Calculated properties

Compound	System	Method	Zirconium–nitrogen distance for the bond that the reaction cleaves [Å]	MBO of the Zr–N bond that breaks in the reaction	Aluminum–chlorine distance for the bond that the reaction cleaves [Å]	MBO of the Al–Cl bond that breaks in the reaction	Zirconium–chlorine distance for the bond that the reaction forms [Å]	Mayer bond order (MBO) of the Zr–Cl bond created during the reaction
intermediate of the gas-phase ligand exchange Zr(N(CH3)2)4 + AlCl3 → Zr(N(CH3)2)3Cl + Al(N(CH3)2)Cl2	off-path singlet with both the original and the newly formed bonds	ωB97X-D3(BJ)	2.27	0.48	2.18	0.86	2.80	0.39